Calculated properties

| compound | space group | system | theory | remark | result |
|---|---|---|---|---|---|
| rhombohedral AlRhO$_3$ (aluminum rhodium oxide) | R-3, no. 148 | (0001) facet | r2SCAN | on (0001), C next to Al, H to Al and O | ΔE‡_diss(CH$_4$*, r²SCAN) 1.13 eV |
| orthorhombic B3 C6 I5 La9 (001) | Pmmn, no. 59 | - | r2SCAN | on (001), next to La | ΔE‡_diss(CH$_4$*, r²SCAN) 1.03 eV; r2SCAN CH$_4$(g) dissociative chemisorption barrier 0.85 eV; r2SCAN energy of CH$_4$ fragments coadsorbed on neighboring sites -0.57 eV; E$_{TS}$(CH$_4$ dissociation, r²SCAN) 0.85 eV |
| orthorhombic inverse perovskite Ca$_3$GeO (100) | Pnma, no. 62 | - | r2SCAN | on (100), C next to Ca, H to Ca and Ge | ΔE‡_diss(CH$_4$*, r²SCAN) 0.89 eV; r2SCAN CH$_4$(g) dissociative chemisorption barrier 0.76 eV; r2SCAN energy of CH$_4$ fragments coadsorbed on neighboring sites 0.06 eV; E$_{TS}$(CH$_4$ dissociation, r²SCAN) 0.76 eV |
| ScTcN2 | Pnma | (103) surface | r2SCAN | on (103), next to Tc | ΔE‡_diss(CH$_4$*, r²SCAN) 0.18 eV; E$_{TS}$(CH$_4$ dissociation, r²SCAN) -0.01 eV; r2SCAN energy of CH$_4$ fragments coadsorbed on neighboring sites -0.83 eV |
| tetragonal Al8 Ni6 Pt4 Ti1 Zn1 (1110) | P4mm, no. 99 | - | r2SCAN | on the TiNi4Pt2ZnAl4 side of (1 1 10), C next to Ti, H to Pt and Ti | ΔE‡_diss(CH$_4$*, r²SCAN) 0.77 eV; r2SCAN CH$_4$(g) dissociative chemisorption barrier 0.50 eV; E$_{TS}$(CH$_4$ dissociation, r²SCAN) 0.50 eV |
| TaWSi | P-62m | (11-21) surface | r2SCAN | on the WSi side of (11−21), C next to W, H to Ta and W | ΔE‡_diss(CH$_4$*, r²SCAN) 0.30 eV; E$_{TS}$(CH$_4$ dissociation, r²SCAN) -0.13 eV; r2SCAN energy of CH$_4$ fragments coadsorbed on neighboring sites -0.72 eV |
| monoclinic Ag2 Ge1 Hg1 Se1 Te3 (010) | Cm, no. 8 | - | r2SCAN | on (010), C next to Ag, H to Ag and Te | ΔE‡_diss(CH$_4$*, r²SCAN) 2.13 eV; r2SCAN CH$_4$(g) dissociative chemisorption barrier 2.01 eV; E$_{TS}$(CH$_4$ dissociation, r²SCAN) 2.01 eV |
| monoclinic Rh-Bi compound Rh$_5$Bi$_8$ (100) | C2/m, no. 12 | - | r2SCAN | on (100), next to Rh | ΔE‡_diss(CH$_4$*, r²SCAN) 0.72 eV; r2SCAN CH$_4$(g) dissociative chemisorption barrier 0.38 eV; r2SCAN energy of CH$_4$ fragments coadsorbed on neighboring sites 0.22 eV; E$_{TS}$(CH$_4$ dissociation, r²SCAN) 0.38 eV |
| orthorhombic Y-Pt compound Y$_3$Pt (010) | Pnma, no. 62 | - | r2SCAN | on (010), next to Y | ΔE‡_diss(CH$_4$*, r²SCAN) 0.66 eV; r2SCAN CH$_4$(g) dissociative chemisorption barrier 0.51 eV; r2SCAN energy of CH$_4$ fragments coadsorbed on neighboring sites -1.31 eV; E$_{TS}$(CH$_4$ dissociation, r²SCAN) 0.51 eV |
| tetragonal Y$_3$Zr$_2$Sn$_2$Sb (yttrium zirconium tin antimonide) | P4/nmm, no. 129 | (001) facet | r2SCAN | on (001), C next to Y, H to Sb and Y | ΔE‡_diss(CH$_4$*, r²SCAN) 2.17 eV; r2SCAN CH$_4$(g) dissociative chemisorption barrier 2.02 eV; r2SCAN energy of CH$_4$ fragments coadsorbed on neighboring sites 1.95 eV; E$_{TS}$(CH$_4$ dissociation, r²SCAN) 2.02 eV |
| trigonal Cr$_3$Ta$_9$S$_{16}$ (chromium tantalum sulfide) | P-3m1, no. 164 | (0001) facet | r2SCAN | on (0001), next to Ta | ΔE‡_diss(CH$_4$*, r²SCAN) 0.32 eV; E$_{TS}$(CH$_4$ dissociation, r²SCAN) -0.17 eV; r2SCAN energy of CH$_4$ fragments coadsorbed on neighboring sites -1.47 eV |